Simulation summary

rev-vdW-DF2 predicts that bilayer MoSe<sub>2</sub> (0° twist, sliding from AbA BcB to AbA CaC) (biaxial strain ε = +2%, site order: bottom to top, uppercase = anion) (remark: not checked against measurements) has a lattice constant (fixed at the monolayer value under this strain) of 3.360 Å, a change in the electrostatic potential step (top vacuum minus bottom vacuum) of 124.9 mV, a 2D ferroelectric polarization (half the magnitude of the out-of-plane dipole change per area on switching) of 0.553 pC/m, a monolayer (1L) 2D stiffness C11 of 99.3 N/m and a monolayer (1L) 2D stiffness C12 of 22.4 N/m.
B3LYP-D4/C-PCM with no outer waters gives the aqueous [Bi(HO<sub>2</sub>)<sub>2</sub>(H<sub>2</sub>O<sub>2</sub>)(OH)] complex (distorted seesaw, singlet, ligand bound by 2 O and 1 OH, protonated at O ×3 and coordinated O; ligand, in any protonation state: peroxide) a bond distance R(Bi–O) to the ligand of 2.192 Å, a bond length from Bi to the ligand's OH of 2.880 Å and a r(Bi-OH) of 2.152 Å.
HSE06-D3(BJ)//r2SCAN+rVV10 predicts that the reaction [CHO2]* + Ru(tmm)(CO)3 → [CHO2]Ru(tmm)(CO)2* + CO (Ru(tmm)(CO)3 = tricarbonyl(trimethylenemethane)ruthenium) at a full inhibitor layer of HCOOH (bound by HCOOH + OH* → CHO2* + H2O; 1.4 per nm²) on model SiOCH: methylated a-SiO<sub>2</sub>, 2.8 Si-CH<sub>3</sub> nm⁻², 1.4 OH nm⁻² (1.45 nm² periodic slab model) (remark: not checked against measurements; one patch of a glass that a learned potential made; the slab may have a lower form) has an adsorbed-product state energy with respect to the isolated reactants of 0.98 eV and an overall reaction energy, separated reactants to separated products of 1.06 eV.
transition-state theory on rev-vdW-DF2//r2SCAN+rVV10 gives the reaction BuPO3H2 → PC4H10O3* + H* (BuPO3H2 = butylphosphonic acid) on amorphous Ta<sub>2</sub>O<sub>5</sub> with 4.7×10¹⁴ OH/cm² (in-plane cell area 1.27 nm², pressure of the gas 10 Pa) (remark: this method missed its lab check on sticking probabilities; a higher saddle may lie on the way; no saddle was found; one patch of a glass that a learned potential made; the slab has a lower form) a log10 of the forward rate per site in s⁻¹ at 250 °C, ignoring the reverse reaction of 4.3.
DFT-r2SCAN predicts that an O vacancy with added H near the interface of Si4O5N2 on Si(001) (0.3 Å into the amorphous Si4O5N2 from interface 1) (remark: one site in one model; this method missed its lab check) has a r(Si-H) at charge +1 of 1.505 Å, a harmonic Si-H stretching-mode wavenumber (q = +1) of 2087 cm⁻¹, a fundamental Si-H stretch frequency (anharmonic), charge state +1 of 2013 cm⁻¹, a Si-D stretch frequency in the harmonic approximation, charge state +1 of 1501 cm⁻¹ and an anharmonic Si-D stretch wavenumber at charge state +1 of 1463 cm⁻¹.
B2GP-PLYP-D3(BJ)//ωB97X-D3(BJ) predicts that the gas-phase dissociative ionization e⁻ + NbO(OH)3 → Nb(OH)3 + O⁺ + 2 e⁻ (remark: not checked against measurements; a ground state's spin is unsure) has a thermochemical threshold at 0 K of 21.66 eV.
r2SCAN+rVV10 predicts that indium-site rhenium (Re<sub>In</sub>) in zinc-blende InP (space group F-43m, No. 216) (remark: the spin is unsure) has an unpaired electron number in the q = +2 state of 2, an unpaired electron number in the q = +1 state of 1, an unpaired electron number in the q = 0 state of 0.0, a Re local moment for q = +2 (PAW sphere) of 1.21 μB and a Re local moment for q = +1 (PAW sphere) of 0.63 μB.
optB88-vdW//rev-vdW-DF2 predicts that Ru(10-11) slab with adsorbed cyclo[C(C(CH<sub>2</sub>)(CH<sub>3</sub>))CHCHC(CH<sub>3</sub>)CHCH] (remark: the same calculation in rev-vdW-DF2 missed its lab check on binding energies) has a harmonic-oscillator adsorption free energy at 10 Pa, 200 °C of -2.40 eV, a harmonic-oscillator adsorption free energy at 10 Pa, 300 °C of -2.07 eV and a harmonic-oscillator adsorption free energy at 10 Pa, 400 °C of -1.74 eV.
RPBE//rev-vdW-DF2 predicts that the reaction Ni(iPr-dad)2* → Ni(CH3CH(CH3)NCHCNCH(CH3)CH3)(iPr-dad)* + H* on Si-terminated NiSi2(111) (iPr-dad: 1,4-diisopropyl-1,4-diazabutadiene) (remark: this method puts whole depositions too far uphill) has a Δ<sub>r</sub>E for separately adsorbed species of -1.00 eV.
HSE06 (partly with r2SCAN force constants) + T-matrix and Boltzmann transport gives indium-site cobalt (Co<sub>In</sub>) in rhombohedral ZnInGaO<sub>4</sub> (space group R3m, No. 160) (ordered structure, neutral charge state, defect concentration 1×10²⁰ cm⁻³) (remark: the same calculation in r2SCAN missed its lab check; the real, disordered material conducts heat much less well) a ⟨τ<sub>ph</sub>-def⁻¹⟩ at 0.5 THz (mass difference only) of 0.0034 ns⁻¹, a ⟨τ<sub>ph</sub>-def⁻¹⟩ at 1 THz (mass difference only) of 0.051 ns⁻¹, a ⟨τ<sub>ph</sub>-def⁻¹⟩ at 1.5 THz (mass difference only) of 0.27 ns⁻¹, a ⟨τ<sub>ph</sub>-def⁻¹⟩ at 2 THz (mass difference only) of 0.71 ns⁻¹, a ⟨τ<sub>ph</sub>-def⁻¹⟩ at 3 THz (mass difference only) of 10 ns⁻¹ and a ⟨τ<sub>ph</sub>-def⁻¹⟩ at 4 THz (mass difference only) of 13 ns⁻¹.
LAK on r2SCAN geometries gives a Ga atom (neighbours O at 1.86, 1.87 and 1.94 Å; H at 2.19 Å; nearest metal Zn at 2.72 Å; 1.88 Å from the defect) with the most spin in its sphere at an O vacancy holding one H (charge 0; as H on metal; the missing O was bonded to 2 In and 1 Ga; nearest metals Zn at 1.7 Å, Ga at 1.9 Å, In at 2.4 Å, In at 2.5 Å and In at 3.8 Å) in In-Ga-Zn oxide (amorphous, 1:2:1 metal atomic ratio) (remark: not checked against measurements; a learned potential made the glass; it may ionize in a larger cell; the isotropic part lacks core polarization; this form is never the stable one in HSE06) an isotropic component of the ⁶⁹Ga hyperfine coupling tensor of 2714 MHz, a smallest-magnitude principal component of the ⁶⁹Ga HFC tensor of 2651 MHz, a ⁶⁹Ga hyperfine coupling A<sub>yy</sub> (intermediate-magnitude principal value) of 2653 MHz and a largest-magnitude ⁶⁹Ga A-tensor principal component of 2838 MHz.
DFT-r2SCAN gives Ir substituting for W in amorphous W<sub>2</sub>N (averaged over sites) (remark: a learned potential made the glass) a Bader charge of Ir of -1.10 e, an atomic volume of Ir from Bader analysis of 18.9 Å3, a magnetic moment of Ir of 0.0 μB and a d<sub>min</sub>(Ir–X), X = any neighbouring atom of 2.42 Å.
DFT-r2SCAN gives tungsten hopping between interstitial positions in tetragonal Nb<sub>4</sub>N<sub>3</sub> (space group I4/mmm, No. 139) a tungsten Bader net charge in the minimum-energy state of -0.02 e, a magnetic moment of W in the lowest-energy state of 0.0 μB, a defect relaxation volume in the ground state of 19.5 Å3, a minimum W-N distance in the ground state of 2.25 Å and a minimum W-Nb distance in the ground state of 2.37 Å.
scalar-relativistic Hartree-Fock predicts that an isolated pair of neutral V and Cu atoms (lowest electronic state found, head-on collision, by centre-of-mass energy) (remark: not checked against measurements) has a r<sub>min</sub>(E = 3000 eV) of 0.3595 Å.
DFT-PBEsol predicts that perovskite-type SrTiO<sub>3</sub> in which barium replaces 3 of the strontium atoms in 4 formula units (lowest arrangement found, (001) film clamped to the lattice of SrVO3, space group P4mm, pseudocubic axes a ≤ b) (remark: not checked against measurements; functionals give different forms of the perovskite cell; for one orientation of the dopants; omits the quantum motion that keeps real SrTiO3 non-polar; includes local shifts around the defects) has a mean Ti polar displacement ⟨u<sub>a</sub>⟩ of 0.000 Å, an average polar shift of Ti in the b direction of 0.000 Å and a site-averaged Ti polar displacement δ<sub>c</sub> of 0.286 Å.
HSE06 on r2SCAN geometries predicts that an O atom (bonded to 3 Ga; to 4 Ga without the defect; 2.45 Å from the defect) at interstitial H (charge -1; as H on metal; nearest metals Ga at 1.6 Å, Ga at 1.7 Å, Ga at 2.5 Å, Ga at 2.6 Å and Ga at 3.2 Å) in amorphous Ga2O3 (remark: such values missed their lab check; a learned potential made the glass; usually not the lowest form at this charge) has a ¹⁷O quadrupole coupling constant (C_Q) of 4.46 MHz.